Computed values

crystal; system; method; remark; result
reaction N2H4* → 2 NH2* on Ru(0001) precovered with 1.3 PhEt per nm²; 1.59 nm² cell, PhEt: ethylbenzene; optB88-vdW//rev-vdW-DF2; the same calculation in rev-vdW-DF2 missed its lab check on clean surfaces' barriers; "reaction barrier measured from the adsorbed reactant 0.24 eV; activation barrier for the back reaction starting from separately adsorbed products 1.97 eV"
the reaction MoOI3* → MoOI2* + I* on Mo(110) precovered with 14.3 Si per nm²; 1.12 nm² cell; optB88-vdW//rev-vdW-DF2; the same calculation in rev-vdW-DF2 missed its lab check on clean surfaces' barriers; "reaction barrier measured from the adsorbed reactant 0.48 eV; difference in gas-referenced transition-state energy between the covered and clean surfaces (covered − clean) 3.99 eV"
the reaction CH3OH* → CH3O* + H* on Rh(111) precovered with 6.0 CO per nm²; 1.01 nm² cell; optB88-vdW//rev-vdW-DF2; the same calculation in rev-vdW-DF2 missed its lab check on clean surfaces' barriers; "reaction barrier measured from the adsorbed reactant 1.23 eV; activation barrier for the back reaction starting from separately adsorbed products 1.16 eV; difference in gas-referenced transition-state energy between the covered and clean surfaces (covered − clean) -0.07 eV"